Calculated properties

- bilayer of BiTeCl (Cl-Bi-Te from the bottom) on BiTeCl (Te-Bi-Cl from the bottom) sliding from AbC AcB to AbC BaC stacking, sites lettered from the bottom, anions in capitals: LDA (remark: not checked against measurements) shear DW energy (FK model) 0.574 eV/nm, tensile domain-wall energy per unit length in the FK model 0.943 eV/nm, Frenkel–Kontorova width of a tensile-type domain wall 4.28 nm